Simulation summary

| compound | space group | system | method | remark | result |
|---|---|---|---|---|---|
| TiSnS₄ | P-3m1 | point defect In(Ti), 1-in-4 replacement | HSEsol | - | computed gap between filled and empty levels 0.000 eV |
| graphite (carbon) | P6₃/mmc | point defect Ge(C) (site 1 of 2), 1-in-36 replacement | DFT-HSE06 | doubtful: the k-points may have missed a band edge, or a crossing of bands | computed gap between filled and empty levels 0.182 eV |
| MgSn3Zn2O6 | Pm | neutral O vacancy (next to 3 Sn and 1 Zn), 24-atom cell | r²SCAN0 | doubtful: the step to a band edge, which was taken from another method's bands, may not hold here | computed gap between filled and empty levels 0.000 eV |
| Mn₂Na₂AsSb | P4mm | - | DFT-PBEsol | - | computed gap between filled and empty levels 0.181 eV; computed widest gap near the Fermi level 0.207 eV |
| In4TeSe2S | P3m1 | P substituting for S, 1 in 4 | DFT (LDA) | - | computed gap between filled and empty levels 0.000 eV |
| epsilon-InSe | P-6m2 | Hg substituting for In (site 2 of 2), 1 in 16 | PBE+D3(BJ) | doubtful: the moment doesn't fit the electron count, so bands are partly filled on this k-mesh | computed gap between filled and empty levels 0.000 eV |
| WMoSe2S2 | P3m1 | Br substituting for S (site 2 of 4), 1 in 12 | PBEsol0 | - | computed gap between filled and empty levels 0.000 eV |
| Ca₃GeO | Imma | point defect Si(Ge), 1-in-6 replacement | DFT-PBE | - | computed gap between filled and empty levels 0.086 eV |
| GaTlSSe | - | point defect As(S) in a sheet, 25% As substitution | DFT-PBE | - | computed gap between filled and empty levels 0.000 eV |
| TiSn3Se8 | P-3m1 | - | vdW-DF-cx | - | computed gap between filled and empty levels 0.000 eV |
| ordered MoSe₁.₅Te₀.₅ | P3m1 | point defect v(Te)⁰, cell size N_atoms = 24 | DFT (LDA) | - | computed gap between filled and empty levels 0.152 eV |
| ordered GeS₀.₅Te₀.₅ | Cm | point defect v(Te)⁰, -2% equibiaxial strain in (100) ∥ {0001}_hex, supercell size: 36 atoms | DFT-r2SCAN | - | computed gap between filled and empty levels 0.000 eV |